1. bare, unpassivated (100) TiN, Br atom (in Br3Si; bonded to Si) of reacted SiBr4 (split into Br3Si (on Ti) and Br (on Ti)), surface coverage 0.86 nm⁻²: r²SCAN ΔSCF on r²SCAN+rVV10 geometries (remark: its lab check passed, but had no case like this; other products may be lower; a charge-transfer final state, so the main line may lie higher) core-level Br 3d5/2 binding energy (from the Fermi level, calibrated to one measured line) 69.83 eV